First-principles data

Calculations on GeSi$_5$ (space group No. 156) with B3LYP yield a calculated largest energy gap near the Fermi level of 1.859 eV and a calculated energy gap between occupied and unoccupied states of 1.859 eV.